Computed values

Compound & Space group & System & Method & Remark & Result \\
\hline
silicon & - & interstitial Ru, most favourable atomic arrangement for each defect charge & HSE06 & - & ΔEf (q = -1, EF = E_VBM) at a hydrostatic volume change ΔV/V0 = -1.5% -2 meV; ΔEf (q = -1, EF = E_VBM) at a hydrostatic volume change ΔV/V0 = +1.5% 3 meV \\
4H-SiC & P63mc & N on C's site next to O on C's site, in its lowest form at each charge & HSE06 & not checked against measurements & ΔEf (q = +1, EF = E_VBM) at a hydrostatic volume change ΔV/V0 = -1.5% 14 meV; ΔEf (q = +1, EF = E_VBM) at a hydrostatic volume change ΔV/V0 = +1.5% -17 meV; formation enthalpy change of the defect in charge state +1 with -2% equibiaxial strain in the (001) plane, Fermi energy at the valence-band edge 97 meV; formation enthalpy change of the defect in charge state +1 with +2% equibiaxial strain in the (001) plane, Fermi energy at the valence-band edge -40 meV; change in defect formation energy at -1% strain under uniaxial stress along [100] for charge state +1, most favorable orientation, Fermi level at the VBM -23 meV; change in defect formation energy at +1% strain under uniaxial stress along [100] for charge state +1, most favorable orientation, Fermi level at the VBM -146 meV \\
wurtzite AlN & P63mc & C on N's site next to Ge on Al's site, in its lowest form at each charge & HSE06 & not checked against measurements & ΔEf (q = -2, EF = E_VBM) at a hydrostatic volume change ΔV/V0 = -1.5% 242 meV; ΔEf (q = -2, EF = E_VBM) at a hydrostatic volume change ΔV/V0 = +1.5% -245 meV; formation enthalpy change of the defect in charge state -2 with -2% equibiaxial strain in the (001) plane, Fermi energy at the valence-band edge 619 meV; formation enthalpy change of the defect in charge state -2 with +2% equibiaxial strain in the (001) plane, Fermi energy at the valence-band edge -690 meV; change in defect formation energy at -1% strain under uniaxial stress along [100] for charge state -2, most favorable orientation, Fermi level at the VBM 114 meV; change in defect formation energy at +1% strain under uniaxial stress along [100] for charge state -2, most favorable orientation, Fermi level at the VBM -142 meV \\
m-hafnia & - & substitutional Ru on the Hf site, most favourable atomic arrangement for each defect charge & HSE06 & the supercell may bias an open shell's anisotropy; not checked against measurements & ΔEf (q = 0) at a hydrostatic volume change ΔV/V0 = -1.5% -44 meV; ΔEf (q = 0) at a hydrostatic volume change ΔV/V0 = +1.5% 51 meV; ΔE_form (-2% biaxial strain, (001) plane, q = 0) -234 meV; ΔE_form (+2% biaxial strain, (001) plane, q = 0) 188 meV; formation energy change ΔE_form of the defect in charge state 0 (uniaxial stress ∥ [100], -1% strain) -13 meV; formation energy change ΔE_form of the defect in charge state 0 (uniaxial stress ∥ [100], +1% strain) 13 meV \\